1. Ir3In2S2 (R-3m, no. 166): r2SCAN worst-axis resistivity scaling figure of merit ρ_0 × λ 19.0 ×10⁻¹⁶ Ω m²
2. La8BiSb5 (I-4, no. 82): r2SCAN+rVV10 worst-axis resistivity scaling figure of merit ρ_0 × λ 30.5 ×10⁻¹⁶ Ω m², transport spin polarization -3 %
3. Hf4TiIn (C2/m): r2SCAN worst-axis resistivity scaling figure of merit ρ_0 × λ 22.9 ×10⁻¹⁶ Ω m², transport spin polarization 12 %
4. ScZr2Rh (I4/mmm, no. 139): r2SCAN worst-axis resistivity scaling figure of merit ρ_0 × λ 19.7 ×10⁻¹⁶ Ω m²